{"formula": "K2CoPt2O6", "sg": "C2/m", "xc": "r²SCAN+U", "volume [Å³/atom]": 13.8}